Simulation summary

Q³ α-cristobalite SiO$_{2}$(101) surface (4.9 SiOH nm⁻²), band of the O-H stretch of weakly hydrogen-bonded OH bonded to Si (the higher in wavenumber of 2 such; 2 modes per cell) at the reacting site before the step O-H* + InMe3 → O-InMe2* + CH4, simulation cell of 1.6 nm² by GGA-PBEsol (remark: not checked against measurements; rough, from few k-points) → per-cell infrared absorption intensity summed over x and y in the surface plane 790 km/mol